r2SCAN predicts that trigonal MnLa6Ge2S14 (#143) (T/K = 600) has a 50% quantile of the κ_L-weighted phonon frequency distribution of 35 cm^-1 and a 90% quantile of the κ_L-weighted phonon frequency distribution of 65 cm^-1.
r2SCAN gives monoclinic SnBaO2 (#14) (T/K = 300) a 50% quantile of the κ_L-weighted phonon frequency distribution of 35 cm^-1 and a 90% quantile of the κ_L-weighted phonon frequency distribution of 353 cm^-1.
r²SCAN+U gives monoclinic cobalt nickel cyclotetraphosphate (#15) (T/K = 600) a 50% quantile of the κ_L-weighted phonon frequency distribution of 75 cm^-1 and a 90% quantile of the κ_L-weighted phonon frequency distribution of 505 cm^-1.
r2SCAN predicts that cubic SnSr6O8 (#225) (T/K = 600) has a 50% quantile of the κ_L-weighted phonon frequency distribution of 52 cm^-1 and a 90% quantile of the κ_L-weighted phonon frequency distribution of 152 cm^-1.
r²SCAN+rVV10 gives orthorhombic AgLaBaS3 (#62) (T/K = 300) a 50% quantile of the κ_L-weighted phonon frequency distribution of 45 cm^-1 and a 90% quantile of the κ_L-weighted phonon frequency distribution of 114 cm^-1.
r²SCAN+rVV10 gives hexagonal KAs4O6I (#191) (T/K = 300) a 50% quantile of the κ_L-weighted phonon frequency distribution of 106 cm^-1 and a 90% quantile of the κ_L-weighted phonon frequency distribution of 226 cm^-1.
r2SCAN predicts that Nd3NiGaS7 (P63) (at 600 K) has a 50% quantile of the κ_L-weighted phonon frequency distribution of 36 cm^-1 and a 90% quantile of the κ_L-weighted phonon frequency distribution of 88 cm^-1.
r²SCAN+U predicts that rhombohedral nickel(II) stannate (#161) (T/K = 600) has a 50% quantile of the κ_L-weighted phonon frequency distribution of 70 cm^-1 and a 90% quantile of the κ_L-weighted phonon frequency distribution of 206 cm^-1.